Q: What does SevenNet-0 (machine-learned potential) give for ordered NbAs₀.₁₂₅P₀.₈₇₅ (Cmm2) (pressure: 3 GPa)?
A: The lowest optical phonon frequency at Γ (imaginary shown as negative) is 69.82 cm-1.

Task: estimate the r²SCAN result for ordered Zr₂Ge₀.₅Si₀.₅ (I422) (-1.5% (100) biaxial strain).
Answer: DOS within ~0.2 eV of EF 0.429 states/eV per atom, strain energy Es 7.660 meV atom⁻¹ and mean in-plane stress σ∥ (positive = tensile) -4.298 GPa

Task: estimate the PET-OMAD-S (machine-learned potential) result for AuAgPb₄ (P4/mmm).
Answer: E_form 0.02 eV/atom

Q: What does PBEsol+D3(BJ) give for MgGe₂ (R3̄m)?
A: The DOS within ~0.4 eV of EF is 0.263 states/eV per atom.

Q: What does HSE give for TaMo₃Ru₄Au₄ (Imm2)?
A: The E_form is 0.13 eV/atom.

Q: What does r2SCAN+D3(BJ) give for bismuth disulfide (C2/m)?
A: The atomic volume is 24.0 Å³ per atom.

Q: What does r2SCAN+D3(BJ) give for ordered SbSeBr₀.₂₅Cl₀.₇₅ (Cm)?
A: The calculated band-gap energy is 1.10 eV.

Q: What does GGA-PBEsol give for Rb₂SF₄Cl₂ (I4/mmm) (keeping the Cs₂SF₄Cl₂ lattice) (remark: without LO-TO splitting)?
A: The highest optical phonon frequency at Γ is 473 cm-1.

Task: estimate the HSE06+D3(BJ) result for ZrV₂S₃Se₃ (P3m1).
Answer: net magnetization 0.23 Bohr magnetons per atom

Task: estimate the r²SCAN result for Ir₅Pt₃ (P4/mmm) (pressure: 5 GPa).
Answer: DOS within ~0.2 eV of EF 1.190 states/eV per atom

Task: estimate the SCAN result for GeSi₆C (R3m).
Answer: DOS within ~0.2 eV of EF 0.039 states/eV per atom

Task: estimate the r²SCAN result for KTlI₂ (R3m) (+3% [112̄0] uniaxial strain).
Answer: εs 9.6